* ScPtZn in Cmcm, no. 63, neutral scandium antisite on the zinc site (Sc<sub>Zn</sub>), 36-atom cell, from the pure elements: HSE06 hybrid DFT (remark: doubtful: it includes the strain energy of another functional's geometry) formation energy 0.17 eV
* W3VS7Te in P1, Sb substituting for W (next to 6 S), 1 in 6: r2SCAN+D3(BJ) near-Fermi-level density of states (DOS, window half-width ≈ 0.4 eV) 0.236 states/eV per atom
* Ru5GeSi4 in P4/mmm: N12 (remark: doubtful: it includes the strain energy of another functional's geometry) E<sub>form</sub> -0.75 eV/atom
* ordered Sr<sub>1.5</sub>Ca<sub>0.5</sub>Zn, (110)-oriented slab, about 8 Å thick, with Cd for the outermost Ca: DFT (PBEsol) near-Fermi-level density of states (DOS, window half-width ≈ 0.2 eV) 0.918 states/eV per atom
* Ag2TlAsS4 in I222, (010) surface, 6.8 Å film: DFT (PBEsol) surface energy 0.17 J m⁻²
* CaHfIr in P4/nmm: DFT (PBEsol) minimum optical phonon frequency ω<sub>min</sub> at the Γ point (imaginary modes negative) 83.89 cm⁻¹
* CaInGaF6 in P312, neutral H interstitial, 27-atom cell, from the pure elements: HSE06 hybrid DFT formation energy 2.04 eV
* Mn<sub>2</sub>Ge, (10-10)-oriented slab, about 14 Å thick, with Ni for the outermost Mn: BEEF-vdW near-Fermi-level density of states (DOS, window half-width ≈ 0.2 eV) 0.859 states/eV per atom, near-E<sub>F</sub> spin polarization 2.04 %, highest spin magnetic moment among all atomic sites 2.719 μB